RPBE predicts that the interface between two C11b MoSi2(110) slabs with an interlayer of 11.3 F atoms per nm² (lower layer first, close-packed rows parallel) (remark: the same calculation in r2SCAN missed its lab check; an idealized interface; the parted faces rebuild; a small or negative work is unsure) has a lowest work of separation over all cuts of 0.06 J m⁻².
r2SCAN predicts that the (33-64)[1-100] symmetric tilt grain boundary in hcp Ru (remark: not checked against measurements; a lower structure may exist; may depend on the cell's size) has a separation energy of 5.08 J m⁻².